Simulation summary

formula	system	functional	result
CH$_{3}$CH$_{2}$I adsorbed on Ru(0001) precovered with trimethylenemethane at 2.9 per nm²	1.02 nm² cell, tmm: trimethylenemethane	rev-vdW-DF2	largest C-H bond length inside the adsorbate 1.10 Å; d(C–C) in the adsorbate 1.51 Å; intra-adsorbate C–I bond length 2.18 Å
Ru(CH$_{3}$)Cl$_{3}$ adsorbed on RuAl(110) exposing both Al and Ru atoms	-	rev-vdW-DF2	largest C-H bond length inside the adsorbate 1.21 Å; largest Ru-Cl bond length inside the adsorbate 2.46 Å